We ran r2SCAN on HSE06 geometries on a substitutional Sn impurity at the Hf site in monoclinic HfO2 (charge +1, spin 1/2, about C1 symmetry, nucleus: O with 1 Sn at 2.16 Å and 2 Hf at 2.17 to 2.24 Å, with the most spin) (remark: in a test radical the isotropic part was over 25% off the all-electron value) and found that its ¹⁷O A_iso is -70.3 MHz and its anisotropic part b of the ¹⁷O hyperfine interaction (A∥ = a_iso + 2b) is -89.2 MHz.
We ran r2SCAN on HSE06 geometries on the N-Mg pair (N_O–Mg_Si) in α-quartz SiO2 (#154) (charge +2, spin 1/2, about C1 symmetry, nucleus: O with 1 N at 1.47 Å, 1 Si at 1.70 Å and 1 Mg at 2.00 Å, 1.47 Å from the atom with the most spin) (remark: in a test radical the isotropic part was over 25% off the all-electron value) and found that its ¹⁷O A_iso is -14.7 MHz and its anisotropic part b of the ¹⁷O hyperfine interaction (A∥ = a_iso + 2b) is -11.3 MHz.